DFT results

We ran r2SCAN meta-GGA on La6AgAu3 (space group Amm2) and found that its transverse wave speed cT in a polycrystalline solid is 1.436 km s⁻¹ and its Debye temperature from elastic constants is 155.4 K. We ran SevenNet-l3i5 (machine-learned potential) on HfZrNi12Sb2 (space group I4/mmm) and found that its transverse wave speed cT in a polycrystalline solid is 2.500 km s⁻¹ and its Debye temperature from elastic constants is 357.0 K. When SrCaAuP (space group Cm) is calculated with GGA-PBEsol (remark: doubtful: it relaxed to a cell whose proportions differ from the given one's by over 8%), the transverse wave speed cT in a polycrystalline solid is 1.569 km s⁻¹ and the Debye temperature from elastic constants is 172.4 K. When Pd20Ag3Au (space group I4/mmm) is calculated with PET-OMat-S (machine-learned potential), the transverse wave speed cT in a polycrystalline solid is 1.849 km s⁻¹ and the Debye temperature from elastic constants is 248.0 K. When HfAg7Au (space group Imm2) is calculated with MACE-MPA-0 (machine-learned potential), the transverse wave speed cT in a polycrystalline solid is 1.526 km s⁻¹ and the Debye temperature from elastic constants is 194.4 K. When NbV2Ir5 (space group Amm2) is calculated with r2SCAN meta-GGA, the transverse wave speed cT in a polycrystalline solid is 3.080 km s⁻¹ and the Debye temperature from elastic constants is 421.2 K. When Ru6Al4SiGe (space group C2/m) is calculated with PET-MAD-S 1.6 (machine-learned potential), the transverse wave speed cT in a polycrystalline solid is 3.666 km s⁻¹ and the Debye temperature from elastic constants is 515.2 K. We ran SevenNet-0 (machine-learned potential) on Mg2Cd4SSe5 (space group P1) and found that its transverse wave speed cT in a polycrystalline solid is 1.809 km s⁻¹ and its Debye temperature from elastic constants is 198.8 K. When Pd2In3Pb (space group Fmm2) is calculated with MACE-MPA-0 (machine-learned potential), the transverse wave speed cT in a polycrystalline solid is 1.494 km s⁻¹ and the Debye temperature from elastic constants is 178.9 K. We ran MACE-MPA-0 (machine-learned potential) on Mn3Fe4Co (space group Pmm2) and found that its transverse wave speed cT in a polycrystalline solid is 3.049 km s⁻¹ and its Debye temperature from elastic constants is 458.7 K. We ran MACE-MPA-0 (machine-learned potential) on Ti5V3Cr16 (space group P-43m) and found that its transverse wave speed cT in a polycrystalline solid is 3.006 km s⁻¹ and its Debye temperature from elastic constants is 426.1 K. When Sr3Zn3SiGe2 (space group R32) is calculated with r2SCAN meta-GGA, the transverse wave speed cT in a polycrystalline solid is 2.848 km s⁻¹ and the Debye temperature from elastic constants is 322.8 K.